Calculated properties

Formula & Space group & Case & Functional & Remark & Isotropic ²⁷Al HFCC [MHz] & ²⁷Al anisotropic hyperfine constant b (A∥ = a + 2b) [MHz] \\
\hline
wurtzite AlN & P6$_{3}$mc, #186 & Ge-Ca pair ($\mathrm{Ge_{Al}}$–$\mathrm{Ca_{Al}}$), charge -1, spin 1/2, about C1 symmetry, nucleus: Al with 4 N at 1.88 to 1.90 Å, 5.15 Å from the atom with the most spin & r2SCAN on HSE06 geometries & this charge is never the stable one; the isotropic part lacks core polarization & 15.0 & 0.54 \\
corundum (Al$_{2}$O$_{3}$) & - & Mg-C pair ($\mathrm{Mg_{Al}}$–$\mathrm{C_{Al}}$), charge +3, spin 3/2, about C1 symmetry, nucleus: Al with 6 O at 1.83 to 2.02 Å, 2.02 Å from the atom with the most spin & r2SCAN on HSE06 geometries & the ground state is unsure; the isotropic part lacks core polarization & -10.9 & -0.14 \\